First-principles data

At the TASK level, oxygen vacancy near the a-Al<sub>2</sub>O<sub>3</sub>/a-In<sub>3</sub>GaZn<sub>2</sub>O<sub>8</sub> interface (1.1 Å from interface 1 in a-In<sub>3</sub>GaZn<sub>2</sub>O<sub>8</sub>, coordinated by 1 Ga, 1 In and 1 Zn) (remark: one site in one model; includes a wider rearrangement of the stack; not converged with the cell's size; a lower structure may be missing; the same calculation in HSE06 missed its lab check) shows an effective electron correlation energy, U_eff, of the defect in charge state +1 of -0.19 eV.
According to HSE06 (relaxed in HSE06), the self-trapped-hole peroxide state (q = +2) in a-In-Ga-Zn-O with In:Ga:Zn = 2:1:3 (on atoms within a few Å of an O site at the top of the valence band, originally bonded to Ga at 1.98 Å, Zn at 2.02 Å, In at 2.22 Å, In at 2.30 Å) (remark: a learned potential made the glass; not checked against measurements, and a related check on crystals missed; one site in one model) has an effective correlation energy U_eff of -0.54 eV.
According to DFT-r2SCAN, a Si dangling bond (backed by three Si, a centre of the Pb family) near the interface of SiO2 on Si(001) (model 2) (1.1 Å into the Si from interface 1) (remark: one site in one model; the same calculation in HSE06 failed its lab check) has an effective electron correlation energy, U_eff, of the defect in charge state 0 of 1.00 eV.
According to HISS, H_i near the a-HfO<sub>2</sub>/a-InGa<sub>3</sub>Zn<sub>2</sub>O<sub>8</sub> interface (d = 3.4 Å from interface 2 into a-HfO<sub>2</sub>, bonding: 1 O (q = +1), 2 Hf (q = -1)) (remark: one site in one model; the same calculation in HSE06 missed its lab check) has an effective electron correlation energy, U_eff, of the defect in charge state 0 of -3.36 eV.
At the HISS level, an O vacancy near the interface of SiO2 on the polar faces of GaN (4.8 Å into the amorphous SiO2 from interface 2, the N face, (000-1), of GaN against SiO2, at a site bonded to 2 Si) (remark: one site in one model; a nearby site is lower; a lower state of another sort isn't counted; the same calculation in HSE06 missed its lab check) shows an effective electron correlation energy, U_eff, of the defect in charge state +1 of -0.46 eV.
At the DFT-HSE06 level, N on O's site in amorphous In-Ga-Zn oxide (In:Ga:Zn = 4:1:1) (at an O site originally bonded to In at 2.05 Å, In at 2.18 Å, In at 2.26 Å, In at 2.46 Å) (remark: a learned potential made the glass; not checked against measurements, and a related check on crystals missed; a single hole may be bound too weakly; one site in one model) shows an effective correlation energy U_eff of 0.33 eV.
According to TASK, O_i near the a-SiO<sub>2</sub>/a-InGaZnO<sub>4</sub> interface (1.1 Å from interface 2 in a-InGaZnO<sub>4</sub>, bonded to 3 In for q = +2 and to 1 Ga + 2 Zn for q = -2) (remark: one site in one model; the defect moves or rebonds away from this site; not converged with the cell's size; the same calculation in HSE06 missed its lab check) has an effective electron correlation energy, U_eff, of the defect in charge state +1 of 0.24 eV and an effective electron correlation energy, U_eff, of the defect in charge state -1 of -0.04 eV.
According to TASK, oxygen vacancy near the a-ZrO<sub>2</sub>/a-Al<sub>2</sub>O<sub>3</sub> interface (5.6 Å from interface 2 in a-ZrO<sub>2</sub>, coordinated by 3 Zr) (remark: one site in one model; a nearby site is lower; a lower state of another sort isn't counted; the defect moves or rebonds away from this site; includes a wider rearrangement of the stack; not converged with the cell's size; a lower structure may be missing; the same calculation in HSE06 missed its lab check) has an effective electron correlation energy, U_eff, of the defect in charge state +1 of 0.64 eV.
At the DFT-HSE06 level, a C dangling bond (backed by three Si) near the interface of SiO2 on the polar faces of 4H-SiC (model 2) (0.9 Å into the 4H-SiC from interface 2, the C face, (000-1), of 4H-SiC against SiO2) (remark: one site in one model; this method failed its lab check) shows an effective electron correlation energy, U_eff, of the defect in charge state 0 of 2.03 eV.
At the DFT-HSE06 level, oxygen vacancy near the a-Al<sub>2</sub>O<sub>3</sub>/a-InGaZnO<sub>4</sub> interface (4.3 Å from interface 1 in a-Al<sub>2</sub>O<sub>3</sub>, coordinated by 4 Al) (remark: one site in one model; includes a wider rearrangement of the stack; a lower structure may be missing; this method missed its lab check) shows an effective electron correlation energy, U_eff, of the defect in charge state +1 of -0.01 eV.
At the DFT-r2SCAN level, interstitial H near the interface of HfO2/SiO2 on Si(001) (0.2 Å into the amorphous SiO2 from interface 1, the upper (001) face of Si against SiO2, bonded to 2 Si at charge +1, bonded to 1 Si at charge -1) (remark: one site in one model; its depth differs with its charge; the same calculation in HSE06 missed its lab check) shows an effective electron correlation energy, U_eff, of the defect in charge state 0 of -0.06 eV.
At the DFT-r2SCAN level, interstitial O in amorphous In-Ga-O with an In/Ga atomic ratio of 1/5 (at the position where it settles into a peroxide moiety at charge 0, one O bridging Ga atoms at 1.91 and 2.07 Å, the other bridging Ga atoms at 1.98 and 2.29 Å) (remark: a learned potential made the glass; not checked against measurements, and a related check on crystals missed; a single hole may be bound too weakly; one site in one model) shows an effective correlation energy U_eff of -0.31 eV.
At the DFT-HSE06 level, interstitial O in amorphous In-Ga-O with an In/Ga atomic ratio of 2/1 (peroxide site, bond lengths at q = 0: O–In 2.15 and 2.15 Å on one end, O–Ga 1.93 Å and O–In 2.30 Å on the other) (remark: a learned potential made the glass; not checked against measurements, and a related check on crystals missed; a single hole may be bound too weakly; one site in one model) shows an effective correlation energy U_eff of -1.11 eV.
According to HISS, a Si dangling bond (backed by three N) near the interface of SiO2 on Si3N4 (model 2) (z = 2.4 Å into amorphous Si<sub>3</sub>N<sub>4</sub>, with z = 0 at interface 2) (remark: one site in one model; the same calculation in HSE06 missed its lab check) has an effective electron correlation energy, U_eff, of the defect in charge state 0 of 1.64 eV.
According to DFT-r2SCAN, V_N near the interfaces of Si<sub>3</sub>N<sub>4</sub> on polar-terminated GaN (5.1 Å from the Ga-face GaN (0001) interface (interface 1) into the amorphous Si<sub>3</sub>N<sub>4</sub>, bonded to 3 Si) (remark: one site in one model; includes a wider rearrangement of the stack; the same calculation in HSE06 missed its lab check) has an effective electron correlation energy, U_eff, of the defect in charge state 0 of 0.45 eV.
At the TASK level, oxygen vacancy (V_O) in the vicinity of the Si<sub>4</sub>O<sub>5</sub>N<sub>2</sub>/Si(001) interface (2.7 Å from interface 2 in a-Si<sub>4</sub>O<sub>5</sub>N<sub>2</sub>, coordinated by 2 Si) (remark: one site in one model; a lower state of another sort isn't counted; the same calculation in HSE06 missed its lab check) shows an effective electron correlation energy, U_eff, of the defect in charge state +1 of -0.23 eV.